Simulation summary

Fe3Co [Pmma], (100) surface, 7.9 Å film | PBEsol | γ_surf: 2.8 J/m^2
(100)-oriented intermetallic Li2BaGa2 surface [I4/mmm], 4.9 Å film | WC (remark: doubtful: it includes the strain energy of another functional's geometry) | γ_surf: 0.6 J/m^2
(110)-oriented AgPS3 surface [C2/m], 5.7 Å film | MACE-MPA-0 (machine-learned potential) | γ_surf: 0.0 J/m^2
4H-Ag [P63/mmc], (0001) surface, 16.9 Å film | PET-OMAD-S (machine-learned potential) | γ_surf: 1.0 J/m^2; vs measured: Ag (Fm-3m): mean surface energy 1.12 J/m² (at the melting point)
(101)-oriented intermetallic Th2Cu surface [I4/mcm], 8.9 Å film | PBEsol | γ_surf: 1.4 J/m^2
(110)-oriented intermetallic RhPtAl2 surface [P4/mmm], 6.6 Å film | PBE | γ_surf: 1.2 J/m^2
(11-20)-oriented BiNaSeTe surface [R3m], 8.7 Å film | PBE | γ_surf: 0.3 J/m^2
(001)-oriented intermetallic SrPtIn2 surface [Cmcm], 4.0 Å film | MACE-MPA-0 (machine-learned potential) | γ_surf: 0.7 J/m^2
(010)-oriented Sn3SeTe2 surface [C2/m], 19.7 Å film | MACE-MPA-0 (machine-learned potential) | γ_surf: 0.2 J/m^2
scandium zinc indium oxide (ScZnInO4) [R3m], (11-20) surface, 8.5 Å film | LDA (remark: doubtful: it includes the strain energy of another functional's geometry) | γ_surf: 1.3 J/m^2
(110)-oriented rock-salt tantalum carbide surface [Fm-3m], 4.8 Å film | LDA (remark: doubtful: it includes the strain energy of another functional's geometry) | γ_surf: 3.9 J/m^2; vs measured: TaC (phase not stated): mean surface energy 1.29 J/m² (1373 K)
(001)-oriented C54-titanium disilicide surface, 6.4 Å film | PET-OMat-S (machine-learned potential) | γ_surf: 1.7 J/m^2
(0001)-oriented beta-germanium nitride surface, 6.2 Å film | PET-MAD-S 1.6 (machine-learned potential) | γ_surf: 2.2 J/m^2
lead tin selenide (PbSn4Se5) [I4/mmm], (100) surface, 8.5 Å film | PET-OMAD-S (machine-learned potential) | γ_surf: 0.3 J/m^2
(100)-oriented GeZrO4 surface [Cmmm], 6.5 Å film | r2SCAN | γ_surf: 0.8 J/m^2
L10 FePt [P4/mmm], (110) surface, 3.8 Å film | WC (remark: doubtful: it includes the strain energy of another functional's geometry) | γ_surf: 2.4 J/m^2
SnP3 (tin triphosphide) [R-3m], (10-11) surface, 5.4 Å film | r2SCAN (remark: doubtful: it includes the strain energy of another functional's geometry) | γ_surf: 0.4 J/m^2
strontium lanthanum copper oxide (SrLaCuO4) [I4mm], (100) surface, 9.5 Å film | r2SCAN (remark: doubtful: it includes the strain energy of another functional's geometry) | γ_surf: 1.2 J/m^2
(010)-oriented intermetallic MoPt2 surface [Immm], 5.9 Å film | PBEsol | γ_surf: 3.2 J/m^2
(11-20)-oriented HfCaNP surface [R3m], 3.5 Å film | LDA (remark: doubtful: it includes the strain energy of another functional's geometry) | γ_surf: 1.1 J/m^2
cadmium zinc telluride (CdZnTe2) [R3m], (11-20) surface, 4.5 Å film | PET-OMat-S (machine-learned potential) | γ_surf: 0.2 J/m^2
(10-10)-oriented intermetallic NaLi6Sc surface [R-3m], 4.3 Å film | PET-OMat-S (machine-learned potential) | γ_surf: 0.5 J/m^2
(11-20)-oriented HfSiC2 surface [R3m], 9.9 Å film | PBE | γ_surf: 1.3 J/m^2
(11-20)-oriented intermetallic SrLa surface [P-6m2], 7.7 Å film | optB88-vdW (remark: doubtful: it includes the strain energy of another functional's geometry) | γ_surf: 0.9 J/m^2